[OFR2] Ti₄IrAu (space group P4/mmm, No. 123) (remark: doubtful: it includes the strain energy of another functional's geometry): E_f = -0.55 eV per atom
[mBEEF] C20H46N2O2Zn2 (space group P-1) (remark: doubtful: it includes the strain energy of another functional's geometry): E_f = -0.23 eV per atom
[vdW-DF-cx] Li2ZnSi (space group F-43m): E_f = -0.28 eV per atom
[r2SCAN] TiRhPdGa (space group F-43m, No. 216): E_f = -0.76 eV per atom
[LDA] RbKZrCl₆ (space group I-4, No. 82) (remark: doubtful: it includes the strain energy of another functional's geometry): E_f = -2.13 eV per atom
[PBEsol] B₃P₂As (space group Pmm2, No. 25): E_f = -0.29 eV per atom
[r2SCAN] CoNiCu₃ (space group Fmm2, No. 42), ordered variant in Fmm2: E_f = 0.04 eV per atom
[r2SCAN] Zr₈Pt₄Zn₃Hg (space group Immm, No. 71): E_f = -0.60 eV per atom
[SOGGA] AlBN2 (space group P21/m) (remark: doubtful: it includes the strain energy of another functional's geometry): E_f = 0.06 eV per atom
[PBEsol] In₂STe₂ (space group Imm2, No. 44): E_f = -0.33 eV per atom
[r²SCAN+rVV10] Y₂IrCo₃ (space group R-3m, No. 166): E_f = -0.37 eV per atom
[PET-OMAD-S (machine-learned potential)] Pb₃ZnSe₂Te₂ (space group Pmm2, No. 25): E_f = -0.39 eV per atom
[PBEsol] TiRu₃ (space group Pm-3m, No. 221): E_f = -0.18 eV per atom
[PET-OMat-S+D3(BJ) (machine-learned potential)] MgIn2S4 (space group R-3m): E_f = -0.92 eV per atom
[r²SCAN+SOC] TaNbPd₄ (space group Cmmm, No. 65) (remark: doubtful: it includes the strain energy of another functional's geometry): E_f = -0.42 eV per atom
[PET-MAD-S 1.6+D3(BJ) (machine-learned potential)] AlGaN₂ (space group P3m1, No. 156), P3m1 site ordering, fraction of unlike pairs = 12%: E_f = -1.20 eV per atom